First-principles data

Crystal  Case  Method  Remark  Result
W replacing Hf near the interface of an amorphous HfO₂ layer on amorphous SiO₂  0.3 Å from interface 2 in a-HfO₂, coordinated by 7 O  DFT-r2SCAN  one site in one model; not converged with the cell's size; the same calculation in HSE06 missed its lab check  thermodynamic charge-state transition energy (+2/+1) measured from the valence band top of amorphous HfO₂ 1.87 eV; thermodynamic charge-state transition energy (+1/0) measured from the valence band top of amorphous HfO₂ 2.54 eV
an O vacancy near the interface of amorphous HfO2 on amorphous Al2O3  5.5 Å into the amorphous HfO2 from interface 1, at a site bonded to 3 Hf  TASK  one site in one model; a metastable level in HSE06; not converged with the cell's size; a lower structure may be missing; the same calculation in HSE06 missed its lab check  thermodynamic charge-state transition energy (+2/+1) measured from the valence band top of amorphous HfO₂ 4.21 eV